Calculated properties

compound & space group & case & functional & result \\
\hline
ScTl$_{3}$F$_{6}$ & Fm$\bar{3}$m & holes & r2SCAN + spin-orbit coupling & Seebeck coefficient at 300 K (doping 1e+18 per cm³) 658 μV/K; Seebeck coefficient at 300 K (doping 1e+19 per cm³) 460 μV/K; Seebeck coefficient at 300 K (doping 1e+20 per cm³) 267 μV/K; Seebeck coefficient at 300 K (doping 1e+21 per cm³) 105 μV/K \\
Sr$_{3}$B$_{2}$N$_{4}$ & Pm$\bar{3}$m & electron transport & HSE06 + spin-orbit coupling & Seebeck coefficient at 300 K (doping 1e+18 per cm³) -371 μV/K; Seebeck coefficient at 300 K (doping 1e+19 per cm³) -184 μV/K; Seebeck coefficient at 300 K (doping 1e+20 per cm³) -54 μV/K \\
ZrAs$_{2}$ & Pnma & holes & HSE06 + spin-orbit coupling & Seebeck coefficient at 300 K (doping 1e+18 per cm³) -6 μV/K; Seebeck coefficient at 300 K (doping 1e+19 per cm³) -6 μV/K; Seebeck coefficient at 300 K (doping 1e+20 per cm³) -4 μV/K; Seebeck coefficient at 300 K (doping 1e+21 per cm³) 20 μV/K \\
Ba2Ta2O7 & C2/m & holes & r2SCAN + spin-orbit coupling & Seebeck coefficient at 300 K (doping 1e+18 per cm³) 701 μV/K; Seebeck coefficient at 300 K (doping 1e+19 per cm³) 503 μV/K; Seebeck coefficient at 300 K (doping 1e+20 per cm³) 307 μV/K; Seebeck coefficient at 300 K (doping 1e+21 per cm³) 126 μV/K \\